## melt-quenched amorphous InGaZnO₄ (quench rate 3 K/ps), O atom (bonded to 3 Ga; 3.03 Å from the defect) at an O vacancy (charge 0; the missing O was bonded to 1 In, 1 Ga and 2 Zn; nearest metals Zn at 1.7 Å, Ga at 1.8 Å, Zn at 2.3 Å, In at 2.4 Å and Zn at 2.9 Å)
HSE06 on r²SCAN geometries results
remark: such values missed their lab check; a learned potential made the glass
quadrupole coupling C_Q of ¹⁷O: 4.74 MHz

## beta-Si₃N₄, Va_Si, charge 0, spin 1, about Cs symmetry
DD-PBE0 on HSE06 geometries results
net spin on all the N atoms: 1.97 electrons
net spin on all the Si atoms: 0.03 electrons

## AlN in P6₃mc, ordered Ge-for-Al substitution (1 per 8 Al sites), wurtzite structure, neutral Al7GeN8 cell of symmetry P3m1, in shear on (10-10) along [-12-10], other stresses relaxed
r²SCAN results
remark: run without spin, though a magnetic state lies lower at the highest stress
distance between the Al-N neighbours that the load stretches most (at 14% shear strain): 1.954 Å
distance between the Al-N neighbours that the load stretches most (at 17.5% shear strain): 1.962 Å
distance between the Al-N neighbours that the load stretches most (at 21% shear strain): 1.968 Å
distance between the Al-N neighbours that the load stretches most (at 24.5% shear strain): 1.972 Å
distance between the Al-N neighbours that the load stretches most (at 28% shear strain): 1.972 Å

## gas-phase dissociative ionization e⁻ + As(NMe2)3 → As(NMe2)2⁺ + NMe2 + 2 e⁻
PBE0-D3(BJ)//ωB97X-D3(BJ) results
remark: not checked against measurements
thermochemical threshold energy at 0 K: 8.16 eV

## clean Cu(111), inhibitor layer of pyrrole (bound by pyrrole → C4H4N* + ½ H2), 1.48 nm² cell
optB88-vdW//r²SCAN+rVV10 results
remark: r2SCAN+rVV10 missed its lab check on layers' densities and losses
reaction energy per added molecule (from 0 to 0.7 per nm²): -0.16 eV
reaction energy per added molecule (from 0.7 to 1.3 per nm²): -0.17 eV
reaction energy per added molecule (from 1.3 to 2 per nm²): -0.17 eV
reaction energy per added molecule (from 2 to 2.7 per nm²): -0.11 eV
reaction energy per added molecule (from 2.7 to 3.4 per nm²): -0.29 eV

## Cl/Ge(111) at a coverage of one Cl on every top-layer Ge atom, etch step (*Ge)3GeCl + H2O(g) + H2O(g) → (*Ge)3Ge(OH) + HCl(g) + H2O(g) (H2O replacing Cl, with a second H2O as the proton's relay), 1.25 nm² cell
transition-state theory on HSE06-D3(BJ)//r²SCAN+rVV10 results
remark: r2SCAN+rVV10 missed its lab check on barriers; a lower path may exist; the products lie above the transition state
log10 of the rate constant of crossing the barrier in s⁻¹ (from the adsorbed state, 25 °C): -4.9
log10 of the rate constant of crossing the barrier in s⁻¹ (from the adsorbed state, 250 °C): 0.9
log10 of the rate constant of crossing the barrier in s⁻¹ (from the adsorbed state, 600 °C): 4.0

## methyl-terminated amorphous SiO₂ with residual OH (2.8 Si-CH₃ and 1.4 OH per nm²), a model of SiOCH, reaction O-H* + Ru(acac)3 → O-Ru(acac)2* + Hacac (Ru(acac)3 = tris(acetylacetonato)ruthenium) at a full inhibitor layer of acetic acid (bound by AcOH + OH* → C2H3O2* + H2O; 0.7 per nm²), 1.45 nm² cell, gas at 10 Pa
transition-state theory on r²SCAN+rVV10 results
remark: not checked against measurements; crowded by its periodic images; one patch of a glass that a learned potential made; the slab may have a lower form; with estimated vibrations
log10 of the net rate per site in s⁻¹, ignoring competing reactions (150 °C): -21.6
log10 of the net rate per site in s⁻¹, ignoring competing reactions (250 °C): -18.5
log10 of the net rate per site in s⁻¹, ignoring competing reactions (350 °C): -16.3

## gas-phase dissociative ionization e⁻ + Zr(NEtMe) → Zr + NEtMe⁺ (rearranged) + 2 e⁻
PBE0-D3(BJ)//ωB97X-D3(BJ) results
remark: not checked against measurements; a ground state's spin is unsure; an atom's spin-orbit lowering may be too small
thermochemical threshold energy at 0 K: 8.75 eV

## Sc solute at the Σ7(213̄0)[0001] STGB in hcp Ru, substituting for Ru 2.3 Å from the boundary plane, one solute atom per 0.61 nm²
r²SCAN results
remark: this method missed its lab check
segregation energy from a substitutional site in bulk Ru (negative if bound): -0.86 eV

## Si(100)(2×1)-H, one H atop each dimer atom, etch step (*Si)SiF3 + HCl(g) → *SiH + SiClF3(g) (HCl breaking the last Si-Si back bond; once the site has reacted with 2 HF), 1.18 nm² cell
r²SCAN+rVV10 results
remark: this method missed its lab check on barriers; a lower path may exist; other bonds change too
activation barrier (from the adsorbed state): 1.76 eV
transition-state energy (relative to the separated reactants): 1.57 eV
reverse barrier (from the adsorbed products): 1.93 eV

## wz-Al₀.₆₇Sc₀.₃₃N with a cation-site B concentration of 4.17%, stress-free, one quasi-random Al30Sc16B2N48 cell
GGA-PBEsol results
remark: not checked against measurements
lattice constant a: 3.271 Å
lattice constant c: 4.894 Å

## amorphous Ga₂O₃, Ga atom (neighbours O at 1.87, 1.90, 1.93, 1.96 and 1.99 Å; nearest metal Ga at 2.90 Å; 4.67 Å from the defect) at an O vacancy holding one H (charge 0; as H on metal; the missing O was bonded to 3 Ga; nearest metals Ga at 1.7 Å, Ga at 1.9 Å, Ga at 2.5 Å, Ga at 3.3 Å and Ga at 3.3 Å)
HSE06 on r²SCAN geometries results
remark: a learned potential made the glass; this form is never the stable one in HSE06
net s spin on the atom (in its PAW sphere): 0.005 electrons
net p spin on the atom (in its PAW sphere): 0.004 electrons
net d spin on the atom (in its PAW sphere): 0.001 electrons